1. zinc blende Si0.5Ge0.5, phosphorus–boron defect pair (PGe–BSi), an ordered alloy: HSE (remark: B_Si–P_Ge(0) can rearrange into a lower defect; shallow levels aren't counted) only stable charge state 0 e
2. tetragonal SnO, yttrium–sodium defect pair (YSn–NaSn): HSE (remark: shallow levels aren't counted) only stable charge state 0 e